Calculated properties

amorphous SiO2 with 4.1 F per nm², etch step (*O)3SiF + HF(g) + NH3(g) → (*O)2SiF2 + *OH + NH3(g) (HF breaking the Si-O back bond, with NH3 as the proton's relay), at the Si that starts bonded to F at 1.56, O at 1.61, O at 1.62 and O at 1.64 Å, whose 1.64 Å bond breaks, 1.45 nm² cell by r2SCAN+rVV10 (remark: one patch of a glass that a learned potential made; one site of one small amorphous model; the surface is metastable, as it has a lower form) => zero-point energy correction to the barrier relative to the adsorbed reactant -0.02 eV, ZPE correction to E<sub>TS</sub> (referenced to the separated reactants) 0.14 eV, zero-point energy correction to the co-adsorption energy of the two reactant molecules 0.15 eV, zero-point vibrational energy (ZPVE) correction to the reaction energy, with reactants and products at infinite separation 0.08 eV
Ga<sub>2</sub>O<sub>3</sub> (No. 12), β-gallia structure, lattice parameters b < c < a, monoclinic angle 104°, compressed in the [001] direction with transverse and shear stresses relaxed by HSE06 on r2SCAN geometries (remark: not checked against measurements; in r2SCAN an instability sets in before the peak) => compressive strength of the perfect crystal (estimated at the strain of the r²SCAN stress peak) 94.5 GPa